DFT results

With r²SCAN+SOC, we obtain for RbSrSbS4 (P21/m) a spin splitting of the valence band of 0.00 meV, a VB spin-splitting coefficient α of 0.00 eV Å, a magnitude of the conduction-band spin splitting of 0.00 meV and a spin-splitting parameter α of the conduction band of 0.00 eV Å.

With r²SCAN+SOC, we obtain for NaMgAs (P4/nmm) a spin splitting of the valence band of 0.00 meV, a VB spin-splitting coefficient α of 0.00 eV Å, a magnitude of the conduction-band spin splitting of 0.00 meV and a spin-splitting parameter α of the conduction band of 0.00 eV Å.

Calculations on AlAsS3 (C2/m) with r²SCAN+SOC yield a spin splitting of the valence band of 0.00 meV, a VB spin-splitting coefficient α of 0.00 eV Å, a magnitude of the conduction-band spin splitting of 0.00 meV and a spin-splitting parameter α of the conduction band of 0.00 eV Å.

Calculations on YPS4 (I41/acd) with r²SCAN+SOC yield a spin splitting of the valence band of 0.00 meV, a VB spin-splitting coefficient α of 0.00 eV Å, a magnitude of the conduction-band spin splitting of 0.00 meV and a spin-splitting parameter α of the conduction band of 0.00 eV Å.

Calculations on alpha-lanthanum metaborate with r²SCAN+SOC yield a spin splitting of the valence band of 0.00 meV, a VB spin-splitting coefficient α of 0.00 eV Å, a magnitude of the conduction-band spin splitting of 0.00 meV and a spin-splitting parameter α of the conduction band of 0.00 eV Å.

With r²SCAN+SOC, we obtain for MgGa2Cl8 (C2/c) a spin splitting of the valence band of 0.00 meV, a VB spin-splitting coefficient α of 0.00 eV Å, a magnitude of the conduction-band spin splitting of 0.00 meV and a spin-splitting parameter α of the conduction band of 0.00 eV Å.

Calculations on TiSe₂O₅ (C2/c) with r²SCAN+SOC yield a spin splitting of the valence band of 0.00 meV, a VB spin-splitting coefficient α of 0.00 eV Å, a magnitude of the conduction-band spin splitting of 0.00 meV and a spin-splitting parameter α of the conduction band of 0.00 eV Å.

Calculations on HfTa(PO₄)₃ (R3c) with r²SCAN+SOC yield a spin splitting of the valence band of 0.00 meV and a magnitude of the conduction-band spin splitting of 0.00 meV.

Calculations on K2NaV5O14·5H2O (P-1) with r²SCAN+SOC yield a spin splitting of the valence band of 0.00 meV, a VB spin-splitting coefficient α of 0.00 eV Å, a magnitude of the conduction-band spin splitting of 0.00 meV and a spin-splitting parameter α of the conduction band of 0.00 eV Å.

With r²SCAN+SOC, we obtain for Sr₃CeTh₂N₆ (C2/m) a spin splitting of the valence band of 0.00 meV, a VB spin-splitting coefficient α of 0.00 eV Å, a magnitude of the conduction-band spin splitting of 0.00 meV and a spin-splitting parameter α of the conduction band of 0.00 eV Å.

With r²SCAN+SOC, we obtain for C₁₂H₈BrFO (Cc) a spin splitting of the valence band of 0.00 meV and a magnitude of the conduction-band spin splitting of 0.00 meV.

Calculations on KNa₂IrBr₆ (R3) with r²SCAN+SOC yield a spin splitting of the valence band of 8 meV and a magnitude of the conduction-band spin splitting of 4 meV.

Calculations on disodium rhodizonate (NaC₃O₃) with r²SCAN+SOC yield a spin splitting of the valence band of 0.00 meV, a VB spin-splitting coefficient α of 0.00 eV Å, a magnitude of the conduction-band spin splitting of 0.00 meV and a spin-splitting parameter α of the conduction band of 0.00 eV Å.

Calculations on SrC2 (Immm) with r²SCAN+SOC yield a spin splitting of the valence band of 0.00 meV, a VB spin-splitting coefficient α of 0.00 eV Å, a magnitude of the conduction-band spin splitting of 0.00 meV and a spin-splitting parameter α of the conduction band of 0.00 eV Å.

Calculations on NaAuH₃ (P1̄) with r²SCAN+SOC yield a spin splitting of the valence band of 0.00 meV, a VB spin-splitting coefficient α of 0.00 eV Å, a magnitude of the conduction-band spin splitting of 0.00 meV and a spin-splitting parameter α of the conduction band of 0.00 eV Å.

With r²SCAN+SOC, we obtain for α-cesium bifluoride a spin splitting of the valence band of 0.00 meV, a VB spin-splitting coefficient α of 0.00 eV Å, a magnitude of the conduction-band spin splitting of 0.00 meV and a spin-splitting parameter α of the conduction band of 0.00 eV Å.

Calculations on ScSe₂Br₂ (P1̄) with r²SCAN+SOC yield a spin splitting of the valence band of 0.00 meV, a VB spin-splitting coefficient α of 0.00 eV Å, a magnitude of the conduction-band spin splitting of 0.00 meV and a spin-splitting parameter α of the conduction band of 0.00 eV Å.

Calculations on C14H13NOS (P21) with r²SCAN+SOC yield a spin splitting of the valence band of 2 meV and a magnitude of the conduction-band spin splitting of 0.00 meV.

Calculations on PdPBr₃ (C2/m) with r²SCAN+SOC yield a spin splitting of the valence band of 0.00 meV, a VB spin-splitting coefficient α of 0.00 eV Å, a magnitude of the conduction-band spin splitting of 0.00 meV and a spin-splitting parameter α of the conduction band of 0.00 eV Å.

With r²SCAN+SOC, we obtain for H-type lanthanum disilicate a spin splitting of the valence band of 0.00 meV, a VB spin-splitting coefficient α of 0.00 eV Å, a magnitude of the conduction-band spin splitting of 0.00 meV and a spin-splitting parameter α of the conduction band of 0.00 eV Å.

Calculations on RbRa2AtO6 (R-3) with r²SCAN+SOC yield a spin splitting of the valence band of 0.00 meV, a VB spin-splitting coefficient α of 0.00 eV Å, a magnitude of the conduction-band spin splitting of 0.00 meV and a spin-splitting parameter α of the conduction band of 0.00 eV Å.

Calculations on CsWAsO₆ (Ima2) with r²SCAN+SOC yield a spin splitting of the valence band of 0.00 meV, a magnitude of the conduction-band spin splitting of 13 meV and a spin-splitting parameter α of the conduction band of 0.22 eV Å.

With r²SCAN+SOC, we obtain for Cs₂HfW₃O₁₂ (C2) a spin splitting of the valence band of 6 meV, a VB spin-splitting coefficient α of 0.07 eV Å and a magnitude of the conduction-band spin splitting of 180 meV.

Calculations on Ru(CO)₆(BF₄)₂ (I4/m) with r²SCAN+SOC yield a spin splitting of the valence band of 0.00 meV, a VB spin-splitting coefficient α of 0.00 eV Å, a magnitude of the conduction-band spin splitting of 0.00 meV and a spin-splitting parameter α of the conduction band of 0.00 eV Å.